Calculated properties

* MgCd2Te3 (space group Cc, No. 9), (0 1 0) surface, Cd2Te2-terminated, with MgCdTe2 beneath, from the bulk band edges: r²SCAN+rVV10 electron affinity χ 4.00 eV
* SrAu2F12 (strontium hexafluoroaurate(V)) (space group P-4m2, No. 115), (0 0 1) surface, F-terminated, with AuF4 beneath, from the bulk band edges: r²SCAN+rVV10 electron affinity χ 7.87 eV
* CaMnF5 (space group C2/c, No. 15), (1 1 -2) surface, F-terminated, with F and F beneath, from the bulk band edges: r²SCAN+U electron affinity χ 5.42 eV
* YAl7N8 (space group Cm, No. 8), (0 2 1) surface, Al4N3-terminated, with N beneath, from the bulk band edges: r2SCAN electron affinity χ 2.09 eV
* NiSi64 (space group P-43m, No. 215), (1 1 0) surface, NiSi16-terminated, with 16 Si beneath, from the bulk band edges: HSE06 electron affinity χ 4.15 eV
* Ag2GaBS4 (space group I-4, No. 82), (1 0 2) surface, terminated by 2 S, with Ag2GaBS beneath, from the bulk band edges: r2SCAN electron affinity χ 3.85 eV
* Sr3Se2S (space group P-3m1), (10-11) surface, ending in half a plane of S over Sr, from the bulk band edges: r²SCAN+rVV10 electron affinity χ 2.50 eV
* La4Zr3O12 (space group P-1), (010) surface, ending in O over ZrO, from the bulk band edges: HSE06 electron affinity χ 1.57 eV
* BaCa2MgSi2O8 (space group P-3), (10-10) surface, ending in half a plane of BaMg over O, from the bulk band edges: HSE06 electron affinity χ -1.28 eV
* V4OF11 (space group P1), (010) surface, ending in 2 F over V2F2, from the bulk band edges: r²SCAN+U electron affinity χ 5.98 eV
* MnPO4·H2O (space group C2/c), (111) surface, ending in O over O, from the bulk band edges: HSE06 electron affinity χ 5.32 eV
* CaTiF5 (space group C2/c, No. 15), (1 1 0) surface, F-terminated, with F and Ca beneath, from the bulk band edges: HSE06 electron affinity χ 2.41 eV
* CsEuBr3 (cesium europium tribromide) (space group Pnma, No. 62), (0 1 0) surface, Br-terminated, with Eu beneath, from the bulk band edges: HSE06 electron affinity χ 1.42 eV
* BaPr2NiO5 (space group Immm), (100) surface, ending in BaPr2NiO5 over BaPr2NiO5, from the bulk band edges: r²SCAN+U (remark: 4f levels left out) electron affinity χ 1.36 eV
* Sr2MgMoO6 (strontium magnesium molybdenum oxide) (space group I4/m, No. 87), (0 0 1) surface, MgMoO4-terminated, with Sr2O2 beneath, from the bulk band edges: r2SCAN electron affinity χ 3.80 eV
* Ba3MgGeN4 (space group Pnna, No. 52), (0 1 1) surface, Ge-terminated, with BaN beneath, from the bulk band edges: r2SCAN electron affinity χ 1.41 eV